Simulation summary

Compound, Case, Theory, Remark, Result
pristine Ru(0001), "reaction [C2F3O2]* + Hf(NMe2)4 → NMe2* + [C2F3O2]Hf(NMe2)3* (Hf(NMe2)4 = tetrakis(dimethylamido)hafnium) at a full inhibitor layer of CF3COOH (bound by CF3COOH → C2O2F3* + ½ H2; 6.3 per nm²), less one molecule per cell,, lateral cell area 1.57 nm², under 10 Pa of gas", transition-state theory on r2SCAN+rVV10, "not checked against measurements; from a constrained structure, not a true saddle; the adsorbed precursor is ionized, so this holds only at about one per cell; with estimated vibrations", log10(ν / s⁻¹) of the reaction out of the adsorbed state at 250 °C 8.6; log10[k(250 °C)/s⁻¹] for the adsorbed precursor state reacting -2.9
"4H-SiC(0001), with one H on each top Si atom", "band of the Si-H stretch of SiH bonded to three C (4 modes per cell) at the reacting site before the step Si-H* + SiMe3(NMe2) → Si-SiMe3* + HNMe2, 1.0 nm² cell", PBEsol, "not checked against measurements; rough, from few k-points", "infrared intensity per cell, sum of the two in-plane polarizations 0.0 km/mol"